Calculated properties

[r2SCAN meta-GGA] TaNb4Ir5 [P4/mmm]: E_f = -0.60 eV/atom
[r2SCAN meta-GGA] cubic Rb2KScH6 [Fm-3m]: electron DOS mass m_de = 1.7 m0, effective density of states for electrons at T = 300 K = 5.8e+19 per cm³, energy difference between the first and second conduction bands = 0.64 eV, effective mass of holes = 2.6 m0, density of states effective mass of holes = 9.7 m0, valence-band effective DOS at 300 K = 7.6e+20 per cm³